{"compound": "O_i defect in amorphous In-Ga-Zn oxide, cation ratio In:Ga:Zn = 1:3:6", "system": "at a site where it rests at charge 0 as a peroxide ion, with O bonded to Ga at 1.94 Å, Ga at 1.97 Å, Zn at 2.35 Å, and O bonded to Zn at 2.06 Å, Zn at 2.32 Å, Zn at 2.49 Å, Fermi level at the conduction band minimum, against ½O2", "method": "HSE06 (relaxed in HSE06)", "remark": "a learned potential made the glass; not checked against measurements, and a related check on crystals missed; one site in one model", "E_f (q = 0) [eV]": 1.18, "E_f (q = -2) [eV]": -1.73}
{"compound": "SiF2I(ads) on CoSi(100) with Co/Si termination", "method": "r²SCAN+rVV10//rev-vdW-DF2", "remark": "the same calculation in rev-vdW-DF2 missed its lab check; the slab's lower magnetic state isn't used", "E_form using HF, SiH4, HI and H2 gases as references [eV]": -5.27}
{"compound": "c-C(CC)CHCHCCHCH/Ru(10-11)", "method": "RPBE//rev-vdW-DF2", "remark": "the same calculation in rev-vdW-DF2 missed its lab check", "energy of formation from CH4(g) and H2(g) [eV]": 10.25}
{"compound": "molecule of O2 occupying an interstice in an amorphous oxide of In and Ga in the atomic ratio 3:1", "system": "relative to O2 gas with EF at the conduction band minimum, for a void-adjacent site whose q = 0 configuration is triplet O2 with neither O metal-bound", "method": "DD-PBE0", "remark": "a learned potential made the glass; not checked against measurements, and a related check on crystals missed; without dispersion; one site in one model", "E_f (q = 0) [eV]": 1.32, "E_f (q = -1) [eV]": 0.84, "E_f (q = -2) [eV]": 0.11}
{"compound": "CH3CHCHC adsorbate on Ru/Si-terminated RuSi(110) in the CsCl structure", "method": "optB88-vdW//rev-vdW-DF2", "remark": "the same calculation in rev-vdW-DF2 missed its lab check", "energy of formation from CH4(g) and H2(g) [eV]": 3.73}
{"compound": "Si(ads) on Mo(321)", "method": "rev-vdW-DF2", "remark": "this method missed its lab check", "energy of formation from SiH4(g) and H2(g) [eV]": -1.80}
{"compound": "CH3N(CH3)CH2CHN(C)CH3(ads) on CoAl(110) with Al/Co termination", "method": "RPBE//rev-vdW-DF2", "remark": "the same calculation in rev-vdW-DF2 missed its lab check", "ΔEf (vs. CH4(g), NH3(g), H2(g)) [eV]": 8.22}
{"compound": "NH(ads) on Mo5Si3(110) with Si termination", "method": "rev-vdW-DF2", "remark": "this method missed its lab check", "energy of formation from NH3(g) and H2(g) [eV]": -0.91}
{"compound": "Ni(CH2CHCH2)(CH2CHCH) adsorbed on Ni(111)", "method": "r²SCAN+rVV10//rev-vdW-DF2", "remark": "the same calculation in rev-vdW-DF2 missed its lab check", "formation energy with Ni(s), CH4(g) and H2(g) as reference states [eV]": 5.80}
{"compound": "dimolybdenum nitride (Mo2N)", "space_group": "I4_1/amd", "system": "neutral V_Mo", "method": "PBEsol on r²SCAN geometries", "remark": "not checked against measurements; the host's order may not be its lowest; the perfect host can distort, which makes this less sure", "formation energy relative to bulk Mo [eV]": 0.74}
{"compound": "N vacancy near the interface of Si3N4 deposited on the polar faces of Al0.25Ga0.75N", "system": "Si3N4/Al0.25Ga0.75N interface #2 (N-polar, (000-1)), 1.8 Å on the amorphous Si3N4 side, bonded to 3 Si, EF at the valence-band top of Al0.25Ga0.75N, N2 molecules as reference", "method": "DFT (r2SCAN)", "remark": "one site in one model; the carrier is trapped on other atoms nearby; not checked against measurements", "E_f (q = 0) [eV]": 3.71}
{"compound": "F-doped amorphous In-Ga-O (one F_O, In:Ga = 1:5)", "system": "O site, pre-defect bonds 1.87/1.89 Å to Ga and 2.13 Å to In, EF = EC, vs. ½F2 and ½O2", "method": "HISS", "remark": "a learned potential made the glass; not checked against measurements; one site in one model", "E_f (q = +1) [eV]": 0.13, "E_f (q = -1) [eV]": 0.44}
{"compound": "interstitial H in amorphous In-Zn oxide (In:Zn = 1:2)", "system": "mean over 6 sites with 2 Zn around the site, Fermi level at the conduction band minimum, against ½H2", "method": "hybrid DFT (HSE06)", "remark": "a learned potential made the glass; not checked against measurements; some of its traps are shallow in r2SCAN, and may ionise in a larger cell", "energy of formation at charge -1, taking only the hydride form for charge -1 [eV]": 0.96}
{"compound": "N on O's site in amorphous In-Ga-Zn oxide (In:Ga:Zn = 2:2:1)", "system": "at an O site originally bonded to Zn at 1.91 Å, In at 2.14 Å, In at 2.18 Å, In at 2.25 Å, Fermi level at the conduction band minimum, against ½N2 and ½O2", "method": "DD-PBE0", "remark": "a learned potential made the glass; not checked against measurements, and a related check on crystals missed; a single hole may be bound too weakly; one site in one model", "E_f (q = 0) [eV]": 4.98}
{"compound": "TiHNCl(ads) on TiN(100) with N/Ti termination", "method": "RPBE//rev-vdW-DF2", "remark": "the same calculation in rev-vdW-DF2 missed its lab check", "formation energy relative to Ti(s), HCl(g), NH3(g) and H2(g) [eV]": -1.81}
{"compound": "an O vacancy near the interface of amorphous HfO2 on amorphous InGa3Zn2O8", "system": "1.0 Å into the amorphous HfO2 from interface 1, at a site bonded to 3 Hf, Fermi level at the VBM of amorphous InGa3Zn2O8, against O2 molecules", "method": "DFT (r2SCAN)", "remark": "one site in one model; includes a wider rearrangement of the stack; a lower structure may be missing; not checked against measurements", "E_f (q = +2) [eV]": -0.42}
{"compound": "Co(PF3)_ads on cobalt (0001)", "method": "RPBE//rev-vdW-DF2", "remark": "the same calculation in rev-vdW-DF2 missed its lab check; a bond is so stretched that an adsorbate may be little more than its pieces; a ligand is bound by another atom than usual; some starts fell apart, so it may be short-lived", "formation energy relative to Co(s), HF(g), PH3(g) and H2(g) [eV]": -0.73}
{"compound": "molecular O2 at an interstitial site in a-InGaZnO4 with a reduced density of 5.24 g/cm³", "system": "relative to O2 gas with EF at the conduction band minimum, for a void-adjacent site whose q = 0 configuration is triplet O2 with neither O metal-bound", "method": "HISS", "remark": "a learned potential made the glass; not checked against measurements, and a related check on crystals missed; without dispersion; one site in one model", "E_f (q = 0) [eV]": 0.03}
{"compound": "CH2C(O)CHC(C)O_ads on rhodium (211)", "method": "rev-vdW-DF2", "remark": "this method missed its lab check", "ΔEf (vs. CH4(g), H2O(g), H2(g)) [eV]": 5.07}
{"compound": "CH2CH2I_ads on tungsten (110)", "method": "rev-vdW-DF2", "remark": "this method missed its lab check; some starts fell apart, so it may be short-lived", "ΔEf (vs. CH4(g), HI(g), H2(g)) [eV]": 0.05}
{"compound": "O_i defect in amorphous In-Ga-Zn oxide, cation ratio In:Ga:Zn = 2:1:3", "system": "at a site where it rests at charge 0 as a peroxide ion, with O bonded to Zn at 1.95 Å, Zn at 2.13 Å, In at 2.24 Å, and O bonded to Zn at 2.02 Å, Ga at 2.16 Å, Zn at 2.47 Å, Fermi level at the conduction band minimum, against ½O2", "method": "hybrid DFT (HSE06)", "remark": "a learned potential made the glass; not checked against measurements, and a related check on crystals missed; a single hole may be bound too weakly; one site in one model; a lower form of another sort isn't counted", "E_f (q = -1) [eV]": 0.91}
{"compound": "interstitial C near the interface of SiO2 on the polar faces of 4H-SiC", "system": "6.8 Å into the 4H-SiC from interface 1, the Si face, (0001), of 4H-SiC against SiO2, bonded to 1 C + 2 Si at charge +2, bonded to 1 C + 3 Si at charge -2, Fermi level at the VBM of 4H-SiC, against graphite", "method": "HISS", "remark": "one site in one model; not checked against measurements", "E_f (q = +1) [eV]": 4.74, "E_f (q = 0) [eV]": 6.62, "E_f (q = -1) [eV]": 9.39, "E_f (q = -2) [eV]": 12.64}
{"compound": "Ta(NH)I5 adsorbed on N-terminated ε-TaN(10-11)", "method": "rev-vdW-DF2", "remark": "this method missed its lab check; a pose with a barely broken bond is lower; some starts fell apart, so it may be short-lived", "formation energy relative to Ta(s), HI(g), NH3(g) and H2(g) [eV]": -7.71}
{"compound": "V_O near the Al2O3/Ge(001) interface", "system": "3.5 Å into the amorphous Al2O3 from interface 1, the upper (001) face of Ge against Al2O3, at a site bonded to 3 Al, Fermi level at the VBM of Ge, against O2 molecules", "method": "DFT (r2SCAN)", "remark": "one site in one model; not checked against measurements", "E_f (q = +1) [eV]": 6.19, "E_f (q = 0) [eV]": 6.66}
{"compound": "CHCCH_ads on copper (111)", "method": "r²SCAN+rVV10//rev-vdW-DF2", "remark": "the same calculation in rev-vdW-DF2 missed its lab check", "energy of formation from CH4(g) and H2(g) [eV]": 5.35}
{"compound": "Hf interstitial defect in the vicinity of the monoclinic HfO2(001)/a-SiO2 interface", "system": "1.1 Å into the amorphous SiO2 from interface 2, bonded to 5 O at charge +4, bonded to 6 O at charge -2, Fermi level at the VBM of monoclinic HfO2, against hcp Hf", "method": "hybrid DFT (HSE06)", "remark": "one site in one model; includes a wider rearrangement of the stack; the defect moves or rebonds away from this site; a hybrid's energy for a metal is a doubtful reference; not checked against measurements", "E_f (q = +3) [eV]": -10.92, "E_f (q = +2) [eV]": -8.45, "E_f (q = +1) [eV]": -3.84, "E_f (q = 0) [eV]": -0.20, "E_f (q = -1) [eV]": 5.57, "E_f (q = -2) [eV]": 11.06}
{"compound": "V_O near the orthorhombic Hf0.5Zr0.5O2(100)/amorphous SiO2 interface", "system": "0.6 Å into the amorphous SiO2 from interface 1, at a site bonded to 1 Hf + 1 Si, Fermi level at the VBM of orthorhombic Hf0.5Zr0.5O2, against O2 molecules", "method": "HISS", "remark": "one site in one model; includes a wider rearrangement of the stack; not converged with the cell's size; not checked against measurements", "E_f (q = +2) [eV]": -4.29}
{"compound": "fluorine substituting for oxygen in amorphous indium gallium zinc oxide (In:Ga:Zn = 3:2:1)", "system": "mean across sites, EF at CBM, reservoirs ½F2 and ½O2", "method": "DFT (r2SCAN)", "remark": "a learned potential made the glass; not checked against measurements", "E_f (q = +1) [eV]": -1.14}
{"compound": "nitrogen substituting for oxygen in amorphous indium gallium zinc oxide (In:Ga:Zn = 1:1:4)", "system": "O site, pre-defect bonds 1.97/1.97 Å to Zn and 2.08/2.48 Å to In, EF = EC, vs. ½N2 and ½O2", "method": "DD-PBE0", "remark": "a learned potential made the glass; not checked against measurements, and a related check on crystals missed; a single hole may be bound too weakly; one site in one model", "E_f (q = 0) [eV]": 4.75}
{"compound": "one added water molecule (whole or as two hydroxyls) in amorphous In-Zn oxide (In:Zn = 1:3)", "system": "at a site beside a void where it rests at charge 0 as two hydroxyls, with O bonded to Zn at 2.05 Å, Zn at 2.10 Å, In at 2.15 Å, and O bonded to Zn at 2.04 Å, Zn at 2.08 Å, Zn at 2.10 Å, Fermi level at the conduction band minimum, against water vapour", "method": "DFT (r2SCAN)", "remark": "a learned potential made the glass; not checked against measurements, and a related check on crystals missed; without dispersion; one site in one model", "E_f (q = 0) [eV]": -0.84}
{"compound": "BF2_ads on platinum (111)", "method": "rev-vdW-DF2", "remark": "this method missed its lab check", "ΔEf (vs. HF(g), BH3(g), H2(g)) [eV]": -3.86}
{"compound": "As vacancy near the interface of Al2O3 on cation-terminated In0.5Ga0.5As(001)", "system": "1.9 Å into the In0.5Ga0.5As from interface 2, the lower cation-terminated (001) face of In0.5Ga0.5As against Al2O3, at a site bonded to 2 Ga + 2 In, Fermi level at the VBM of In0.5Ga0.5As, against grey As", "method": "hybrid DFT (HSE06)", "remark": "one site in one model; the defect moves or rebonds away from this site; not checked against measurements", "E_f (q = +3) [eV]": 1.27, "E_f (q = +2) [eV]": 1.67}